First-principles data

Within r2SCAN meta-GGA, Ba3Cu6SiGe2 in C2/m (+2.25% biaxial strain in the (001) plane, other dimensions held) is found to have a mean nearest-neighbour distance of 2.650 Å, a distance from barium to the closest atom in its first coordination shell of 3.144 Å and a distance from barium to the furthest atom in its first coordination sphere of 3.769 Å.
Fe₄Mn in C2/m ((001) in-plane biaxial strain of +3.6%, no out-of-plane cell relaxation) was studied in DFT (PBEsol), where its mean nearest-neighbour distance equals 2.410 Å, its distance from iron to the closest atom in its first coordination shell equals 2.410 Å and its distance from iron to the furthest atom in its first coordination sphere equals 2.531 Å.
Within rVV10, W₂N₃I₃ in Pm (in the unit cell of U₂N₃I₃) is found to have a mean nearest-neighbour distance of 2.188 Å and a mean radius of the first coordination shell around the tungsten site of 2.143 Å.
InAu₆La₂ in Fm-3m (in the unit cell of Sr₂Au₆In) was studied in r2SCAN meta-GGA, where its mean nearest-neighbour distance equals 2.868 Å and its mean distance d_avg of the 12 nearest atoms from the La site equals 3.381 Å.
ordered In₀.₅Ga₀.₅P₀.₅As₀.₅ in Pmm2 ((001) in-plane biaxial strain of +1.6%, no out-of-plane cell relaxation) was studied in HSE06 hybrid DFT, where its mean nearest-neighbour distance equals 2.496 Å, its distance from indium to the closest atom in its first coordination shell equals 2.566 Å and its distance from indium to the furthest atom in its first coordination sphere equals 2.631 Å.
Ti6ZnGa in Pm-3 (+4.5% biaxial strain in the (001) plane, other dimensions held) was studied in r2SCAN meta-GGA, where its mean nearest-neighbour distance equals 2.654 Å, its distance from zinc to the closest atom in its first coordination shell equals 2.847 Å and its distance from zinc to the furthest atom in its first coordination sphere equals 2.944 Å.
Within r2SCAN meta-GGA, AgAuCl₅ in C2/m is found to have a mean nearest-neighbour distance of 2.330 Å, an a-axis lattice constant of 11.75 Å, a length of lattice vector b of 4.830 Å, a c of 7.516 Å, a β (conventional cell) of 111.4 degrees and a mean radius of the first coordination shell around the chlorine site of 2.336 Å.
Within r2SCAN meta-GGA, AgAuLa₂Mg₄ in Amm2 ((010) in-plane biaxial strain of +3.6%, no out-of-plane cell relaxation) is found to have a mean nearest-neighbour distance of 2.940 Å, a distance from silver to the closest atom in its first coordination shell of 2.868 Å and a distance from silver to the furthest atom in its first coordination sphere of 3.328 Å.
Al₃FeRu₄ in P4/mmm (under uniaxial strain of -2.25% in the [001] direction, other dimensions fixed) was studied in DFT (PBEsol), where its mean nearest-neighbour distance equals 2.536 Å, its distance from ruthenium to the closest atom in its first coordination shell equals 2.530 Å and its distance from ruthenium to the furthest atom in its first coordination sphere equals 2.953 Å.
Ru3Ge in Fm-3m (on the lattice of Fe3Ge) was studied in DFT (PBEsol), where its mean nearest-neighbour distance equals 2.440 Å and its mean distance d_avg of the 8 nearest atoms from the Ru site equals 2.440 Å.
Within DFT (PBEsol), Au₅Co in P4/mmm ((001) in-plane biaxial strain of +1.5%, no out-of-plane cell relaxation) is found to have a mean nearest-neighbour distance of 2.777 Å, a distance from gold to the closest atom in its first coordination shell of 2.672 Å and a distance from gold to the furthest atom in its first coordination sphere of 2.938 Å.
Ta2MoS5Se in Cm (+4.5% shear strain between [100] and [010]) was studied in r2SCAN+D3(BJ), where its mean nearest-neighbour distance equals 2.437 Å, its distance from tantalum to the closest atom in its first coordination shell equals 2.426 Å and its distance from tantalum to the furthest atom in its first coordination sphere equals 2.605 Å.
Within r2SCAN meta-GGA, Al₃InBAs₅ in R3m ([11-20], [1-100] shear strain component = +1.5%) is found to have a mean nearest-neighbour distance of 2.364 Å, a distance from arsenic to the closest atom in its first coordination shell of 2.079 Å and a distance from arsenic to the furthest atom in its first coordination sphere of 2.617 Å.
TaNbCo2Si4 in P-4m2 (on the lattice of TaNbCo2Al4) was studied in r2SCAN meta-GGA, where its mean nearest-neighbour distance equals 2.633 Å and its mean distance d_avg of the 12 nearest atoms from the Si site equals 2.742 Å.
RuMnScGe₂ in I-4m2 (in the unit cell of YMnRuGe₂) was studied in DFT (PBEsol), where its mean nearest-neighbour distance equals 2.567 Å and its mean distance d_avg of the 16 nearest atoms from the Sc site equals 3.195 Å.
B1 CdO (under uniaxial strain of -4.5% in the [001] direction, other dimensions fixed) was studied in r2SCAN meta-GGA, where its mean nearest-neighbour distance equals 2.247 Å, its distance from cadmium to the closest atom in its first coordination shell equals 2.247 Å and its distance from cadmium to the furthest atom in its first coordination sphere equals 2.353 Å.
IrCo₅ in P4/mmm ((001) in-plane biaxial strain of -1.5%, no out-of-plane cell relaxation) was studied in DFT (PBEsol), where its mean nearest-neighbour distance equals 2.432 Å, its distance from iridium to the closest atom in its first coordination shell equals 2.511 Å and its distance from iridium to the furthest atom in its first coordination sphere equals 2.553 Å.
Within r2SCAN meta-GGA, NbC₂ in P6/mmm (in the unit cell of NbB₂) is found to have a mean nearest-neighbour distance of 2.008 Å and a mean distance d_avg of the 3 nearest atoms from the C site of 1.791 Å.
ordered Sr₀.₂₅Ca₁.₇₅Ni in P1 ((100) in-plane biaxial strain of +4.5%, no out-of-plane cell relaxation) was studied in r2SCAN meta-GGA, where its mean nearest-neighbour distance equals 2.714 Å, its distance from nickel to the closest atom in its first coordination shell equals 2.300 Å and its distance from nickel to the furthest atom in its first coordination sphere equals 2.328 Å.
Within r2SCAN meta-GGA, Au₄Ni in Immm (in the unit cell of PdAu₄) is found to have a mean nearest-neighbour distance of 2.769 Å and a mean distance d_avg of the 12 nearest atoms from the Ni site of 2.841 Å.
CdBaNaAs in P4/nmm (in the unit cell of NaBaCdSb) was studied in DFT (PBEsol), where its mean nearest-neighbour distance equals 3.343 Å and its mean distance d_avg of the 8 nearest atoms from the As site equals 3.261 Å.
CrGe₂ in P6₂22 (in the unit cell of CrSi₂) was studied in r2SCAN meta-GGA, where its mean nearest-neighbour distance equals 2.452 Å and its mean distance d_avg of the 10 nearest atoms from the Ge site equals 2.494 Å.
Within r2SCAN meta-GGA, Ge2Si7C in Imm2 (+1.5% shear strain between [010] and [100]) is found to have a mean nearest-neighbour distance of 2.260 Å, a distance from germanium to the closest atom in its first coordination shell of 2.175 Å and a distance from germanium to the furthest atom in its first coordination sphere of 2.358 Å.
Rh₂Ru₂WNb in Imm2 (in the unit cell of NbWRu₂Co₂) was studied in r2SCAN meta-GGA, where its mean nearest-neighbour distance equals 2.548 Å and its mean distance d_avg of the 6 nearest atoms from the Rh site equals 2.423 Å.